Calculated properties

1. tetragonal BaO₂, (110) slab, 10.7 Å film: r²SCAN average nearest-neighbor distance ⟨d_NN⟩ 1.889 Å, separation of the film's two opposite outermost atomic planes 7.982 Å, minimum interatomic distance 1.492 Å
2. orthorhombic GeS, ultrathin sheet, 5 layers: rVV10 average nearest-neighbor distance ⟨d_NN⟩ 2.479 Å, thickness between the outermost atoms 24.20 Å, mean spacing of neighbouring layers 5.390 Å